Calculated properties

r2SCAN+rVV10 predicts that the reaction iPrOH → OiPr* + H* (by O-H scission, opening one of the surface's Si-O bonds; iPrOH = isopropanol) on methylated a-SiO$_2$ slab modeling SiOCH, bearing 2.8 Si-CH$_3$ groups and 1.4 OH groups per nm² (1.45 nm² supercell) (remark: one patch of a glass that a learned potential made; the slab may have a lower form) has a d(H–O) of the new bond in the product of 0.98 angstrom and a d(O–Si) of the new bond in the product of 1.64 angstrom.